Within RPBE on r²SCAN geometries, diffusion of interstitial palladium in molybdenum nitride (Mo2N) (I41/amd, No. 141) (remark: not checked against measurements; the host's order may not be its lowest; the perfect host can distort, which makes this less sure; a lower, disordered structure isn't counted) is found to have an Em in the (001) plane of 2.04 eV, an Em (3D) of 2.09 eV and a dissolution energy of Pd at the rate-limiting saddle point (reference: bulk palladium) of 5.97 eV.
Within RPBE on r²SCAN geometries, Sn migration by the vacancy mechanism in NiSi2 (Fm-3m) (on Si's site, paired with a vacancy of Si) (remark: not checked against measurements; an upper bound; activation energies built on it missed their lab check) is found to have an Em (3D) of 1.30 eV and a highest saddle-point energy for solute jumps, relative to the most stable solute–vacancy pair of 0.61 eV.
K migration by the vacancy mechanism in Nb2N (P-31m) (on Nb's site, paired with a vacancy of Nb) was studied in RPBE on r²SCAN geometries (remark: not checked against measurements; activation energies built on it missed their lab check), where its Em in the (001) plane equals 4.34 eV, its Em (3D), upper bound equals 4.57 eV and its highest saddle-point energy for solute jumps, relative to the most stable solute–vacancy pair equals 3.79 eV.
Within RPBE on r²SCAN geometries, Co migration by the interstitial mechanism in RuSi (Pm-3m) (remark: not checked against measurements) is found to have an Em (3D) of 0.25 eV and a dissolution energy of Co at the rate-limiting saddle point (reference: bulk cobalt) of 5.47 eV.
Vacancy-assisted scandium migration in Ru (P63/mmc, No. 194) (Ru-site substitutional–vacancy pair, vacancy also on the Ru site) was studied in RPBE on r²SCAN geometries (remark: not checked against measurements), where its Em (3D) equals 2.07 eV, its highest saddle-point energy for solute jumps, relative to the most stable solute–vacancy pair equals 0.35 eV and its binding energy of the solute–vacancy pair (positive values mean binding) equals 0.37 eV.
diffusion of the pair of substitutional S and a vacancy on Al sites in bulk θ-CuAl2 was studied in GGA-PBEsol (remark: the same calculation in r2SCAN missed its lab check), where its migration energy equals 0.86 eV.
Diffusion of oxygen-site sulfur via oxygen vacancies in HfSiO4 (I41/amd, No. 141) (path: the lowest for long-range travel, charge +2) was studied in GGA-PBEsol (remark: not checked against measurements), where its migration barrier equals 2.33 eV, its pressure derivative of the migration barrier, dE_m/dP equals 3.9 Å^3, its dE_m/dε for in-plane biaxial strain, (001) plane (ε > 0 in tension) equals -6 meV/%, its minimum strain derivative of the migration barrier over orientations, uniaxial stress along [100] (tensile strain positive) equals -143 meV/% and its upper limit over orientations of the slope of hopping barrier versus tensile strain, uniaxial loading along [100] equals 137 meV/%.
Vacancy-assisted cadmium migration in molybdenum carbide (MoC) (P-6m2, No. 187) (Mo-site substitutional–vacancy pair, vacancy also on the Mo site) was studied in RPBE on r²SCAN geometries (remark: not checked against measurements; activation energies built on it missed their lab check), where its Em in the (001) plane equals 3.67 eV, its Em (3D), upper bound equals 3.67 eV and its highest saddle-point energy for solute jumps, relative to the most stable solute–vacancy pair equals 2.07 eV.
Within GGA-PBEsol, diffusion of the N self-interstitial along the Σ17 (410)[001] symmetric tilt grain boundary in rock-salt TiN (remark: not checked against measurements) is found to have a migration barrier along [001] of 0.81 eV.
K migration by the vacancy mechanism in Ag (Fm-3m) (on Ag's site, paired with a vacancy of Ag) was studied in r²SCAN (remark: not checked against measurements), where its Em (3D) equals 0.65 eV, its highest saddle-point energy for solute jumps, relative to the most stable solute–vacancy pair equals 0.02 eV and its binding energy of the solute–vacancy pair (positive values mean binding) equals 0.45 eV.
Vacancy-assisted yttrium migration in Au (Fm-3m, No. 225) (Au-site substitutional–vacancy pair, vacancy also on the Au site) was studied in RPBE on r²SCAN geometries (remark: not checked against measurements), where its Em (3D) equals 0.58 eV, its highest saddle-point energy for solute jumps, relative to the most stable solute–vacancy pair equals 0.58 eV and its binding energy of the solute–vacancy pair (positive values mean binding) equals 0.03 eV.
Sn migration by the interstitial mechanism in MoN (Pnma) (axes b < c < a) was studied in r²SCAN (remark: not checked against measurements; the perfect host can distort, which makes this less sure), where its migration energy along [010] equals 2.85 eV, its Em (3D) equals 3.22 eV and its dissolution energy of Sn at the rate-limiting saddle point (reference: bulk tin) equals 14.32 eV.
Vacancy-assisted germanium migration in molybdenum phosphide (MoP) (P-6m2, No. 187) (Mo-site substitutional–vacancy pair, vacancy also on the Mo site) was studied in r²SCAN (remark: not checked against measurements; a structure wasn't relaxed in its final electronic state; an upper bound; activation energies built on it missed their lab check), where its Em in the (001) plane equals 3.79 eV, its Em (3D), upper bound equals 4.71 eV and its highest saddle-point energy for solute jumps, relative to the most stable solute–vacancy pair equals 3.76 eV.
Within PBEsol on r²SCAN geometries, vacancy-assisted molybdenum migration in iridium silicide (IrSi) (Pnma, No. 62) (replacing iridium, paired with an iridium vacancy, b the shortest and c the longest axis) (remark: not checked against measurements; an upper bound; activation energies built on it missed their lab check) is found to have a migration energy along [010] of 2.98 eV, an upper-bound migration barrier for diffusion in the (100) plane of 3.26 eV, an Em (3D), upper bound of 3.38 eV and a highest saddle-point energy for solute jumps, relative to the most stable solute–vacancy pair of 2.98 eV.
Be migration by the vacancy mechanism in TiC (Fm-3m) (on C's site, paired with a vacancy of C) was studied in RPBE on r²SCAN geometries (remark: not checked against measurements; activation energies built on it missed their lab check), where its Em (3D) equals 2.03 eV and its highest saddle-point energy for solute jumps, relative to the most stable solute–vacancy pair equals 1.11 eV.
Within r²SCAN, diffusion of interstitial tantalum in Ti3SiC2 (P63/mmc, No. 194) (remark: not checked against measurements) is found to have an Em in the (001) plane of 0.57 eV, a dissolution energy of Ta at the rate-limiting saddle point (reference: bulk tantalum) of 3.01 eV, a true interstitial energy above the ground-state configuration on a host lattice site of 0.39 eV and a migration barrier for purely interstitial diffusion, without occupying a host lattice site of 0.84 eV.
the Si vacancy on the Si-terminated (112) surface of C11b WSi2 (surface atoms displaced to the lowest-energy structure found in the as-cut cell) was studied in r²SCAN (remark: this method missed its lab check on pure metals' adatoms; may depend on the cell's size; this form of the face wouldn't be stable in equilibrium), where its migration barrier along [11-1] equals 1.01 eV and its migration energy Em for motion across [11-1] equals 0.27 eV.
Within RPBE, diffusion of the interstitial C along the coincidence interface of Si-terminated CoSi2(111) with β-Si3N4(0001) (domain-matched at 4:1 surface unit cells, 0° twist, Si3N4 carrying strains of -1.2% and -1.2%) (remark: the same calculation in r2SCAN missed its lab check; an idealized interface; depends on the coverage, as the cell is narrow) is found to have a migration barrier along [-101] of 1.46 eV and a migration barrier along [1-21] of 1.46 eV.
Within optB86b-vdW on r²SCAN geometries, vacancy-assisted gallium migration in RhAl intermetallic (Pm-3m, No. 221) (Rh-site substitutional–vacancy pair, vacancy also on the Rh site) (remark: not checked against measurements; an upper bound; activation energies built on it missed their lab check) is found to have an Em (3D) of 3.23 eV and a highest saddle-point energy for solute jumps, relative to the most stable solute–vacancy pair of 0.93 eV.
Within r²SCAN, diffusion of the pair of substitutional Mg and a vacancy on Ni sites in bulk MnP-type NiSi (remark: not checked against measurements; a path might leave an antisite behind) is found to have a migration energy of 2.39 eV.
Within optB86b-vdW on r²SCAN geometries, vacancy-assisted niobium migration in zirconium boride (ZrB2) (P6/mmm, No. 191) (Zr-site substitutional–vacancy pair, vacancy also on the Zr site) (remark: not checked against measurements; activation energies built on it missed their lab check) is found to have an Em in the (001) plane of 6.65 eV, an Em (3D), upper bound of 8.35 eV and a highest saddle-point energy for solute jumps, relative to the most stable solute–vacancy pair of 6.65 eV.
Within r²SCAN, vacancy-assisted niobium migration in titanium silicide (TiSi) (Pnma, No. 62) (Ti-site substitution plus Ti vacancy, b < c < a cell convention) (remark: not checked against measurements; activation energies built on it missed their lab check) is found to have a migration energy along [010] of 3.91 eV, an Em (3D), upper bound of 4.39 eV and a highest saddle-point energy for solute jumps, relative to the most stable solute–vacancy pair of 3.91 eV.
Within GGA-PBEsol, the O vacancy diffusing along the (210) twin boundary of m-HfO2 (charge +2) (remark: the same calculation in r2SCAN missed its lab check; no finite-size charge correction; the two grains differ in potential) is found to have a migration barrier along [001] of 0.95 eV, an Ea for in-plane migration perpendicular to [001] of 1.64 eV and a minimum migration barrier over directions, relative to the bulk value of 0.18 eV.
Zr migration by the vacancy mechanism in NbN (P-6m2) (on Nb's site, paired with a vacancy of Nb) was studied in PBEsol on r²SCAN geometries (remark: not checked against measurements; activation energies built on it missed their lab check), where its Em in the (001) plane equals 3.14 eV, its Em (3D), upper bound equals 3.29 eV and its highest saddle-point energy for solute jumps, relative to the most stable solute–vacancy pair equals 2.47 eV.
Be migration by the vacancy mechanism in Pd2Si (P-62m) (on Pd's site, paired with a vacancy of Pd) was studied in RPBE on r²SCAN geometries (remark: not checked against measurements; the whole cell distorts, so it may depend on the cell's size; activation energies built on it missed their lab check), where its Em in the (001) plane equals 0.79 eV, its Em (3D), upper bound equals 0.93 eV and its highest saddle-point energy for solute jumps, relative to the most stable solute–vacancy pair equals 0.41 eV.
Within RPBE on r²SCAN geometries, vacancy-assisted cadmium migration in Cu (Fm-3m, No. 225) (Cu-site substitutional–vacancy pair, vacancy also on the Cu site) (remark: not checked against measurements) is found to have an Em (3D) of 0.68 eV, a highest saddle-point energy for solute jumps, relative to the most stable solute–vacancy pair of 0.35 eV and a binding energy of the solute–vacancy pair (positive values mean binding) of 0.23 eV.
Within optB86b-vdW on r²SCAN geometries, vacancy-assisted hafnium migration in tantalum nitride (TaN) (P-6m2, No. 187) (Ta-site substitutional–vacancy pair, vacancy also on the Ta site) (remark: not checked against measurements; activation energies built on it missed their lab check) is found to have an Em in the (001) plane of 3.77 eV, an Em (3D), upper bound of 3.94 eV and a highest saddle-point energy for solute jumps, relative to the most stable solute–vacancy pair of 3.01 eV.
Within RPBE, diffusion of the pair of substitutional Cl and a vacancy on Ir sites along the Σ3 (111)[1-10] symmetric tilt grain boundary in CsCl-type IrAl (remark: not checked against measurements; a lower path may exist) is found to have a migration barrier along [1-10] of 2.98 eV, a migration barrier along [11-2] of 2.98 eV, a minimum migration barrier over directions, relative to the bulk value of -1.43 eV and a migration barrier in the easiest direction minus the bulk's, plus the segregation energy of -4.03 eV.
Vacancy-assisted chromium migration in vanadium nitride (VN) (P-6m2, No. 187) (replacing vanadium, with a vanadium-site vacancy as its partner) was studied in r²SCAN (remark: not checked against measurements; activation energies built on it missed their lab check), where its Em in the (001) plane equals 2.50 eV, its Em (3D), upper bound equals 2.59 eV and its highest saddle-point energy for solute jumps, relative to the most stable solute–vacancy pair equals 2.50 eV.
Vacancy-assisted silicon migration in molybdenum carbide (Mo2C) (Pbcn, No. 60) (substituting for Mo, with an Mo vacancy partner, cell setting a < c < b) was studied in RPBE on r²SCAN geometries (remark: not checked against measurements; activation energies built on it missed their lab check), where its migration energy along [001] equals 2.82 eV, its Em (3D), upper bound equals 2.93 eV and its highest saddle-point energy for solute jumps, relative to the most stable solute–vacancy pair equals 2.82 eV.
Diffusion of interstitial zinc in bromellite (BeO) (path: the lowest for long-range travel within one plane, charge 0) was studied in HSE (remark: not checked against measurements), where its migration barrier equals 1.52 eV.
Sc migration by the vacancy mechanism in NbAl3 (I4/mmm) (on Al's site, paired with a vacancy of Al) was studied in optB86b-vdW on r²SCAN geometries (remark: not checked against measurements; activation energies built on it missed their lab check), where its Em in the (001) plane equals 1.16 eV, its Em (3D), upper bound equals 1.61 eV and its highest saddle-point energy for solute jumps, relative to the most stable solute–vacancy pair equals 0.30 eV.